DFT results

According to HSE06@PBE, a two-dimensional structure of W₂MoS₃Se₃ (+3.6% in-plane uniaxial strain perpendicular to the shortest lattice vector) (remark: doubtful) has an electron affinity of 3.6 eV.

At the SCAN level, a two-dimensional structure of Ga₄Te₂SeS (+1.2% equibiaxial in-plane strain) (remark: doubtful) shows an electron affinity of 3.9 eV.

At the PBE+D3(BJ) level, a two-dimensional structure of In₂PBr (-1.2% equibiaxial in-plane strain) shows an electron affinity of 5.2 eV.

According to PBE, a two-dimensional structure of hafnium(IV) sulfide has an electron affinity of 5.1 eV.

At the r2SCAN level, a sheet of GeSb2Te4 (remark: doubtful) shows an electron affinity of 4.2 eV.

According to r2SCAN, a two-dimensional structure of moly disulfide (-0.8% equibiaxial in-plane strain) has an electron affinity of 4.3 eV.

At the r2SCAN level, a two-dimensional structure of WMoSe₄ (+1% equibiaxial in-plane strain) shows an electron affinity of 4.0 eV.

At the PBEsol level, a sheet of PbHgBr4 (on the lattice of CdHgBr4) shows an electron affinity of 4.7 eV.